DFT results

crystal; functional; remark; atomic adsorption energy with respect to the isolated atom (negative means binding) [eV]
a single Ru adatom on Cu(100) with Zr in a quarter of its top layer; r2SCAN+rVV10; "this method missed its lab check on metal adatoms; a lower site may have been missed; the adatom is metastable, as it's lower once it enters or rearranges the surface; probably depends on the cell's size; the added element's arrangement is assumed"; -5.495